Computed values

Crystal	Space group	Case	Functional	Remark	Computed band gap [eV]	experiment
orthorhombic Zn$_{2}$Cd$_{3}$SSe$_{4}$	Imm2	(001) biaxial strain, ε = +1.5%	HSE06	-	1.8	-
HfSe3	P21/m	-1.5% biaxial strain in the (001) plane, other dimensions held	HSE06+D3(BJ)	doubtful: the result may have an error that comes from the set-up or the analysis	0.2	unstrained HfSe3 (ZrSe3 type, P21/m): optical gap = 1.02 eV (diffuse reflectance spectroscopy)
tetragonal Na$_{2}$InGaSe$_{4}$	I-4	-	r2SCAN	-	2.2	-
Ca2MoO5	C2	at 6 GPa	HSE06	-	4.5	-